Computed values

## orthorhombic Na₂ZnS₂ (101) surface (space group Ibam), outermost layer Na, subsurface S
DFT-r2SCAN results
tensile surface stress averaged over directions: 0.2 N/m